Simulation summary

At the r²SCAN-D4//ωB97X-D3(BJ) level, the gas-phase protolysis Pt(MeCp)(CH3)F2 + HF → Pt(MeCp)F3 + CH4 (remark: the same calculation in ωB97M-V missed its lab check on activation energies) shows a H(TS) − H(separated reactants) at 298 K on the singlet (S = 0) surface of 120.6 kJ/mol. According to PW6B95-D3(BJ)//ωB97X-D3(BJ), the oxidative addition RuCl4(g) + HI(g) → RuHCl4I(g) (remark: the same calculation in ωB97M-V missed its lab check on activation energies; a ground state's spin is unsure; spin-contaminated; a far lower saddle may exist) has a transition-state enthalpy relative to the separated reactants at 298 K for the triplet pathway of 121.7 kJ/mol. According to r²SCAN-D4//ωB97X-D3(BJ), the gas-phase oxidative addition Ru(cod)(CO)2 + H2O → RuH(cod)(OH)(CO)2 (cod: 1,5-cyclooctadiene) (remark: the same calculation in ωB97M-V missed its lab check on activation energies) has a H(TS) − H(separated reactants) at 298 K on the singlet (S = 0) surface of 71.7 kJ/mol. At the r²SCAN-D4//ωB97X-D3(BJ) level, the reaction of Ta(OH)$_2$F$_3$ with H$_2$O to form Ta(OH)$_3$F$_2$ and HF in the gas phase (remark: the same calculation in ωB97M-V missed its lab check on activation energies; the saddle lies below the separated products) shows a H(TS) − H(separated reactants) at 298 K on the singlet (S = 0) surface of 12.9 kJ/mol. According to PW6B95-D3(BJ)//ωB97X-D3(BJ), the reaction of SiBr(OH)$_3$ with H$_2$O to form Si(OH)$_4$ and HBr in the gas phase (remark: the same calculation in ωB97M-V missed its lab check on activation energies) has a H(TS) − H(separated reactants) at 298 K on the singlet (S = 0) surface of 42.2 kJ/mol. At the r²SCAN-D4//ωB97X-D3(BJ) level, the gas-phase reaction of WO$_2$Cl$_2$ with CH$_3$CH(CH$_3$)OH giving WO$_2$(CH$_3$CH(CH$_3$)O)Cl and HCl (remark: the same calculation in ωB97M-V missed its lab check on activation energies) shows a H(TS) − H(separated reactants) at 298 K on the singlet (S = 0) surface of -1.7 kJ/mol. According to PW6B95-D3(BJ)//ωB97X-D3(BJ), the homogeneous gas reaction Al(C$_2$H$_5$)$_3$ + H → Al(CH$_3$CH)(C$_2$H$_5$)$_2$ + H$_2$ (abstraction by H) (remark: the same calculation in ωB97M-V missed its lab check on activation energies) has an activation enthalpy at 298 K relative to the separated reactants on the doublet surface of 7.5 kJ/mol. At the ωB97M-V//ωB97X-D3(BJ) level, the vapor-phase conversion of Ru(CH$_2$CHCHCH$_2$)(CO)$_2$ into RuH(CH$_2$CHCHCH$_2$)(OH)(CO)$_2$ via H$_2$O oxidative addition (remark: this method missed its lab check on activation energies; part of the path wasn't followed, so the barrier may be higher) shows a H(TS) − H(separated reactants) at 298 K on the singlet (S = 0) surface of 94.6 kJ/mol. According to PBE0-D3(BJ)//ωB97X-D3(BJ), the gas-phase protolysis SiH3N(CH3)2 + CH3CH(CH3)OH → SiH2(N(CH3)2)(OCH(CH3)2) + H2 (remark: the same calculation in ωB97M-V missed its lab check on activation energies) has a H(TS) − H(separated reactants) at 298 K on the singlet (S = 0) surface of 98.6 kJ/mol. According to PW6B95-D3(BJ)//ωB97X-D3(BJ), the gas-phase protolysis Ti(CH3)Cl3 + (CH3)3CNH2 → Ti((CH3)3CNH)Cl3 + CH4 (remark: the same calculation in ωB97M-V missed its lab check on activation energies) has a H(TS) − H(separated reactants) at 298 K on the singlet (S = 0) surface of 61.0 kJ/mol. At the PBE0-D3(BJ)//ωB97X-D3(BJ) level, the homogeneous gas reaction SiH$_2$Cl$_2$ + Br → SiHCl$_2$ + HBr (abstraction by Br) (remark: the same calculation in ωB97M-V missed its lab check on activation energies; the saddle lies below the separated products) shows an activation enthalpy at 298 K relative to the separated reactants on the doublet surface of -0.8 kJ/mol. According to r²SCAN-D4//ωB97X-D3(BJ), the gas-phase ligand exchange Cu(dmap)2 + AlCl3 → Cu(dmap)Cl + Al(dmap)Cl2 (dmap: 1-dimethylamino-2-propoxide) (remark: not checked against measurements) has an activation enthalpy at 298 K relative to the separated reactants on the doublet surface of -112.3 kJ/mol.